{"formula": "vacuum-separated HfO2 (110) slab containing 6 cation planes and constructed from the tetragonal structure (space group P42/nmc)", "case": "indexed on a 3.6 × 3.6 × 5.2 Å cell, with 1 H2O taken up on each face per 26 Å² cell", "xc": "HSE06 on r2SCAN+rVV10 geometries", "remark": "not checked against measurements; it may have no barrier to the lower form; sensitive to the arrangement of H; only metastable; the k-mesh can miss a band edge", "E_vac − E_CBM(bulk) at the surface with the higher vacuum level [eV]": 1.83, "electron affinity χ of the lower-E_vac face, referenced to the bulk conduction band minimum [eV]": 1.79}